Computed values

Calculations on gas-phase negative ion formation via e⁻ + C$_{2}$H$_{3}$F → C$_{2}$H$_{3}$ + F⁻ (parent molecule: fluoroethylene) with ωB97M-V//ωB97X-D3(BJ) (remark: not checked against measurements) yield a thermochemical onset at 0 K of 2.02 eV.

With r2SCAN on r2SCAN+rVV10 geometries, we obtain for an O atom (bonded to C) of intact adsorbed CO on bare TiN(100) (coverage 0.86 per nm²) a ground-state partial charge on O from Bader analysis of -1.15 e, a QTAIM charge of O in the presence of the core hole, including the hole's charge of -0.76 e and an extra electrons in the adsorbate's Bader volumes with the core hole relative to the ground state (overestimate of charge transfer) of 1.08.